Task: estimate the HSE06-D3(BJ)//r²SCAN+rVV10 result for the reaction H* → H(g) (desorption of a radical) at a surface As atom on otherwise clean AlAs(001)-c(4×4)β (a neighbouring As bears nothing, the dimer is the middle one of its block, 1.28 nm² cell) (remark: not checked against measurements; includes a rearrangement of the surface; the surface rearranged as it relaxed).
Answer: desorption energy 1.71 eV